Simulation summary

cleavage of the Ge–Ge bond in Ge(OH)F<sub>2</sub>-GeH<sub>3</sub> (Ge cluster model) by F⁻ in aqueous solution, 3 further explicit waters, etchant at 1 mol/L, associative path; LC-ωPBE-D3(BJ)/SMD//B3LYP-D4 (remark: this method missed its lab check); Gibbs free energy of the product complex relative to the separated reactants at 25 °C: -3.0 kJ/mol
hydrolysis of the Si–N bond in the silicon nitride cluster model Si(OH)<sub>3</sub>-NHSi(NH<sub>2</sub>)<sub>3</sub> by water in aqueous solution, 3 further explicit waters, in pure water, associative path; r²SCAN-D4/SMD//B3LYP-D4 (remark: this method missed its lab check); Gibbs free energy of the reactant complex relative to the separated reactants at 25 °C: -3.2 kJ/mol; Gibbs free energy difference ΔG at 25 °C of transition state 1 (Si-O formation accompanied by H transfer) with respect to the sum of the isolated reactants: 53.5 kJ/mol; Gibbs energy change from the separated reactants to the first intermediate (adduct) at 25 °C: 36.3 kJ/mol; ΔG of TS2 vs. separated reactants (H transfer, 25 °C): 62.2 kJ/mol; Gibbs free energy change from the separated reactants to the second intermediate, an adduct, at 25 °C: 17.5 kJ/mol; G(TS3, Si-N breaking) − ΣG(isolated reactants) at 25 °C: 18.5 kJ/mol
pristine Si(001)(2×1), band of the scissor of GeH2 bonded to Ge (mixed with the scissor of GeH2 bonded to two Ge; one mode per cell) at the reacting site after the step Ge2H6(g) → Ge2H5* + H* (at the two atoms of one dimer (bare Si and bare Ge)), 2.4 nm² cell; r²SCAN+rVV10 (remark: not checked against measurements; the product may have lower forms); infrared band strength per cell for out-of-plane polarisation: 2.1 km/mol
clean AlSb (110) facet, reaction H2S(g) → SH* + H* (dissociative adsorption; SH goes to the Al atom and H to the Sb atom) at two bonded surface atoms (bare Al and bare Sb), 1.61 nm² cell; RPBE//r²SCAN+rVV10 (remark: not checked against measurements); precursor-state adsorption energy before reaction (negative = bound): -0.45 eV; energy of reaction, from isolated reactants to product: -0.30 eV
oxygen vacancy close to the interface between amorphous SiO<sub>2</sub> and (-201) β-Ga<sub>2</sub>O<sub>3</sub>, 0.4 Å into the amorphous SiO2 from interface 2, at a site bonded to 2 Ga + 1 Si; HISS (remark: one site in one model; the same calculation in HSE06 missed its lab check); (+2/+1) CTL referenced to the VBM of β-Ga<sub>2</sub>O<sub>3</sub>: 4.20 eV; (+1/0) CTL referenced to the VBM of β-Ga<sub>2</sub>O<sub>3</sub>: 4.49 eV
HfO<sub>2</sub>(001) (monoclinic, hydroxylated, 7.6 bridging OH/nm²), band of the bend of OH bonded to two Hf (the 3rd highest in wavenumber of 4 such; 4 modes per cell) at the reacting site after the step O-H* + HfCl4 → O-HfCl3* + HCl, 1.1 nm² cell; r²SCAN+rVV10 (remark: not checked against measurements; the product may have lower forms); infrared band strength per cell for out-of-plane polarisation: 13 km/mol
Ge(111), with one H on each top Ge atom, etch step (*Ge)GeH2Cl + H2O(g) → *GeH + GeH2Cl(OH)(g) (H2O breaking the last Ge-Ge back bond), 1.25 nm² cell; HSE06-D3(BJ)//r²SCAN+rVV10 (remark: r2SCAN+rVV10 missed its lab check on barriers); intrinsic activation barrier (referenced to the adsorbed reactants): 1.71 eV; saddle-point energy relative to the separated-reactant asymptote: 1.49 eV; transition-state energy relative to the adsorbed products: 1.15 eV
ZnTe in F-43m, interstitial Mn; r²SCAN+rVV10 with HSE06 band edges (remark: a lower state may be missing; the guest may have taken a host atom's site); minimum stable charge state: 0.00 e
RuTi in Pm-3m, vacancy-mediated gold diffusion, on Ti's site, paired with a vacancy of Ti; optB86b-vdW on r²SCAN geometries (remark: the same calculation in r2SCAN missed its lab check; may not be converged with the cell's size; an upper bound); diffusion activation energy at constant vacancy concentration: 2.93 eV
first transition state in the aqueous cleavage of the Si-O bond of Si(OH)3-OAs(OH)2 (a cluster model of arsenic-doped oxide) by F⁻ with NH4⁺, 3 further explicit waters, etchant at 1 mol/L, its parts already together, associative path; at this point: Si-F forms; B3LYP-D4/C-PCM; Si-O bond distance (bond to the leaving group): 1.638 Å; modulus of the imaginary frequency ω<sub>i</sub>: 164 1/cm; interatomic distance r(Si-F) for the developing bond: 2.123 Å; angle between the forming bond and the leaving-group bond: 86 °
dissociation of adsorbed Al(C<sub>2</sub>H<sub>5</sub>)<sub>3</sub>I into adsorbed Al(C<sub>2</sub>H<sub>5</sub>)<sub>2</sub>I and C<sub>2</sub>H<sub>5</sub> on the (101) surface of θ-CuAl<sub>2</sub>, Al/Cu-terminated; RPBE//rev-vdW-DF2 (remark: the surface itself rearranges; the barrier may be too low, as DFT didn't follow the whole path); E<sub>a</sub> from the adsorbed reactant: 0.58 eV
product complex for the gas-phase protonolysis reaction PtF<sub>5</sub>I + HI → PtF<sub>4</sub>I<sub>2</sub> + HF, triplet; PW6B95-D3(BJ)//ωB97X-D3(BJ) (remark: not checked against measurements; strong spin-orbit coupling is left out); H(298 K) − ΣH(free reactants, 298 K): -219.6 kJ/mol
aqueous cleavage of the B-O bond of B(OH)F-OSi(OH)3 (a cluster model of borosilicate glass) by F⁻ with NH4⁺, 3 further explicit waters, etchant at 1 mol/L, its parts already together, associative path; LC-ωPBE-D3(BJ)/SMD//B3LYP-D4 (remark: this method missed its lab check; rough, as its top isn't a saddle); ΔG‡(25 °C, largest rise from reactants or any earlier minimum): 83.3 kJ/mol; lg(k/s⁻¹) per bond from Eyring theory at 25 °C and c(preassociated etchant) = 1 mol/L: -1.8
Ru-for-W substitution at the (114)[1-10] symmetric tilt grain boundary in WSi<sub>2</sub> with the C11b structure, substituting on the most compressed W site, one solute atom per 0.82 nm²; DFT-r2SCAN (remark: not checked against measurements); impurity segregation energy with respect to a substitutional lattice site in bulk WSi<sub>2</sub> (negative if bound): -0.29 eV
structurally amorphous Ti<sub>54</sub>Al<sub>36</sub>N<sub>10</sub>, melt-quenched; DFT-PBEsol (remark: a learned potential made the glass); minimum N–N pair distance r<sub>min</sub>: 2.59 Å; shortest N–Al distance: 1.90 Å; shortest N–Ti distance: 1.96 Å; minimum Al–Al pair distance r<sub>min</sub>: 2.45 Å; shortest Al–Ti distance: 2.47 Å; minimum Ti–Ti pair distance r<sub>min</sub>: 2.44 Å
bare Mo(110), C atom (bonded to O and Co, and to 3 Mo of the surface; one of 4 alike) of intact adsorbed dicobalt hexacarbonyl tert-butylacetylene, coverage 0.65 per nm²; r²SCAN on r²SCAN+rVV10 geometries (remark: partly dissociated, with a bond stretched by over 18%); C Bader charge (ground state): 0.10 e; Bader charge on core-ionised C, counting the hole's positive charge: -0.53 e; adsorbate's uptake of Bader electrons in response to core ionisation (overstates the charge transfer): 1.07; highest minus lowest initial-state C 1s core-level shift (CLS) among like atoms: 0.26 eV
bare NiSi(010), in the setting Pnma, whose b is the shortest axis, Zr atom (bonded to 4 N, and to Ni and Si of the surface) of intact adsorbed Zr(NEtMe)4, coverage 0.44 per nm²; r²SCAN on r²SCAN+rVV10 geometries (remark: the thin slab distorts; the surface is metastable, as it has a lower form; partly dissociated, with a bond stretched by over 18%); Zr Bader charge (ground state): 2.23 e; Bader charge on core-ionised Zr, counting the hole's positive charge: 1.89 e; adsorbate's uptake of Bader electrons in response to core ionisation (overstates the charge transfer): 1.05
pristine α-Al<sub>2</sub>O<sub>3</sub>(1-102), recoil ejection of O from the surface, kick along the outward normal to the O atom, which has 4 O-Al bonds to the surface and lies 0.92 Å below the highest atom, 1.22 nm² cell at 0 K; r²SCAN molecular dynamics (remark: not checked against measurements); threshold energy for recoil ejection: 13.3 eV; threshold recoil energy normalized to the frozen-atom removal energy: 1.32
amorphous Ga-Zn oxide (Ga:Zn = 1:5), Zn atom (neighbours O at 1.96, 2.00, 2.12 and 2.20 Å; H at 1.88 Å; nearest metal Zn at 2.74 Å; 1.88 Å from the defect) at an O vacancy holding one H (charge 0; as H on metal; the missing O was bonded to 4 Zn; nearest metals Zn at 1.9 Å, Zn at 1.9 Å, Zn at 2.2 Å, Zn at 2.7 Å and Zn at 2.9 Å); HSE06 on r²SCAN geometries (remark: not checked against measurements; a learned potential made the glass; it may ionize in a larger cell; the isotropic part lacks core polarization; this form is never the stable one in HSE06); contact hyperfine coupling to the Zn-67 nucleus: 22.4 MHz; smallest-magnitude principal value of the ⁶⁷Zn hyperfine tensor: 20.9 MHz; ⁶⁷Zn hyperfine coupling A<sub>yy</sub> (intermediate-magnitude principal value): 21.4 MHz; zinc-67 principal hyperfine parameter A of largest magnitude: 24.7 MHz
gaseous RuBr3, name: ruthenium tribromide; G0W0@ωB97X-D3(BJ)//ωB97X-D3(BJ) (remark: not checked against measurements); ionization energy of occupied level 13, counted from the highest, degenerate levels grouped: 12.5 eV; ionization energy of occupied level 14, counted from the highest, degenerate levels grouped: 13.0 eV; ionization energy of occupied level 15, counted from the highest, degenerate levels grouped: 13.1 eV; ionization energy of occupied level 16, counted from the highest, degenerate levels grouped: 13.4 eV; ionization energy of occupied level 17, counted from the highest, degenerate levels grouped: 13.4 eV; ionization energy of occupied level 18, counted from the highest, degenerate levels grouped: 14.1 eV
zircon-type HfSiO<sub>4</sub>, copper at the hafnium position, charge +1, spin 2, about C1 symmetry, nucleus: Cu with 5 O at 1.93 to 2.06 Å, part of the defect and with the most spin; DFT-HSE06 (remark: transition-metal guests' couplings missed their lab check; a lower, rearranged state exists; the orbital term is left out, and may be large); ⁶³Cu anisotropic hyperfine constant b (A∥ = a + 2b): 11.1 MHz
amorphous GaZnO_x (Ga/Zn = 5/1), O atom (neighbours Ga at 1.84 Å (which has 4 O), Zn at 1.87 Å (4 O), Ga at 1.91 Å (3 O); 2.93 Å from the defect) at an O vacancy holding one H (charge 0; as H on metal; the missing O was bonded to 3 Ga; nearest metals Ga at 2.0 Å, Ga at 2.0 Å, Ga at 2.1 Å, Ga at 3.2 Å and Ga at 3.4 Å); DFT-r2SCAN (remark: not checked against measurements; a learned potential made the glass; it may ionize in a larger cell; this form is never the stable one in HSE06); ¹⁷O isotropic hyperfine coupling constant: -156 MHz; oxygen-17 principal hyperfine parameter A of smallest magnitude: -148 MHz; principal ¹⁷O hyperfine coupling constant of intermediate magnitude: -149 MHz; largest-magnitude principal component of the oxygen-17 hyperfine interaction: -170 MHz
GaN(10-10) with one NH<sub>2</sub> on each top Ga and one H on each top N, with adsorbed O<sub>2</sub>, coverage 1.01 per nm², intact; r²SCAN+rVV10; adsorbate net charge from Bader analysis: -0.03 e; E<sub>vac</sub>(after adsorption) − E<sub>vac</sub>(before adsorption): 0.01 eV; absolute Hirshfeld spin moment of the adsorbate: 1.96 Bohr magnetons
MgAl<sub>2</sub>O<sub>4</sub> in non-crystalline form, one H2 molecule, at one cell's lowest site, centred 2.34 Å from the nearest atom of the undisturbed glass, closest contact H to O 2.23 Å, at rest; r²SCAN+rVV10 (remark: a learned potential made the glass); guest harm. vib. freq. (highest, glass fixed): 4240 1/cm; rigid-host harmonic frequency ω of guest mode 2 (in descending order of frequency): 700 1/cm; harmonic wavenumber ν̃ of the 3rd highest guest mode in a rigid glass matrix: 540 1/cm; 4th largest harmonic wavenumber of the guest species with the host immobilized: 450 1/cm; 5th largest harmonic wavenumber of the guest species with the host immobilized: 330 1/cm; 6th largest harmonic wavenumber of the guest species with the host immobilized: 280 1/cm